1. SiO2 (amorphous, OH surface density 4.1/nm²), etch step (*O)2SiF2 + HCl(g) + NH3(g) → (*O)SiClF2 + *OH + NH3(g) (HCl breaking the Si-O back bond, with NH3 as the proton's relay; once the site has reacted with 1 HF), at the Si that starts bonded to F at 1.57, F at 1.58, O at 1.60 and O at 1.61 Å, whose 1.61 Å bond breaks, 1.45 nm² cell: HSE06-D3(BJ)//r2SCAN+rVV10 (remark: not checked against measurements; one patch of a glass that a learned potential made; one site of one small amorphous model; the surface is metastable, as it has a lower form) reaction energy (from the separated reactants to the separated products) -0.08 eV
2. reaction of adsorbed HI with adsorbed O to give adsorbed OH and adsorbed I on the (0001) surface of Ti5Si3 terminated by both Si and Ti: optB88-vdW//rev-vdW-DF2 (remark: not checked against measurements; the program warned about an electronic state; an adsorbed atom has sunk below the surface) reaction energy (each species adsorbed separately) -0.92 eV
3. F/NH-terminated a-Si3N4 (4.3 F/nm², 4.3 NH/nm²), etch step (*N)2(*NH)SiF + HF(g) + HF(g) → (*N)(*NH)SiF2 + *NH + HF(g) (HF breaking the Si-N back bond (to *N), with a second HF as the proton's relay), at the Si that starts bonded to F at 1.59, N at 1.69, N at 1.80 and N at 1.84 Å, whose 1.80 Å bond breaks, 1.16 nm² cell: r2SCAN+rVV10 (remark: not checked against measurements; a ligand bridges two atoms, which the equation doesn't show; its edge-sharing tetrahedra may be unusually reactive; one patch of a glass that a learned potential made; one site of one small amorphous model; the surface is metastable, as it has a lower form) reaction energy (from the separated reactants to the separated products) -0.38 eV
4. CCOH* → CCO* + H* step on the (001) face of Al/Cu-terminated η2-CuAl, indexed with b < c < a: RPBE//rev-vdW-DF2 (remark: not checked against measurements) reaction energy (each species adsorbed separately) -0.85 eV
5. otherwise unpassivated GaSb(110) surface, reaction Cl* + H* → HCl(g) (recombinative desorption) at two top atoms that face each other across a trough (Ga-Cl and Sb-H), 1.58 nm² cell: ωB97M-V//r2SCAN+rVV10 (remark: not checked against measurements) reaction energy (to the separated products) 0.90 eV, reaction energy (to the adsorbed products, before desorption) 0.50 eV, desorption energy of the gaseous product 0.40 eV
6. bare tetragonal W2N(001), of the β-Mo2N type, etch step HF(g) → F (on 1 W) + H (on 1 N) (HF splitting its H-F bond, starting over W and N), 1.46 nm² cell: r2SCAN+rVV10 (remark: not checked against measurements; the surface is metastable, as it has a lower form) reaction energy (from the separated reactants to the product) -1.84 eV
7. GaN(0001) surface with 3/4 ML NH2 and 1/4 ML NH3 atop the surface Ga atoms, etch step *Ga + *NH2 + HCl(g) → *Ga-Cl + NH3(g) (HCl turning NH2 into NH3), 1.05 nm² cell: rev-vdW-DF2//r2SCAN+rVV10 (remark: not checked against measurements; the polar slab has an unscreened field) reaction energy (from the separated reactants to the separated products, at the best site found) -1.29 eV, reaction energy (from the separated reactants to the adsorbed products, before desorption) -0.72 eV
8. bare Pt(111), reaction Pt(MeCp)Me3 → Pt(MeCp)Me2* + Me* (dissociative adsorption), 1.07 nm² cell: RPBE//r2SCAN+rVV10 (remark: not checked against measurements; its electronic state is in doubt) reaction energy (from the separated reactants to the product) 0.38 eV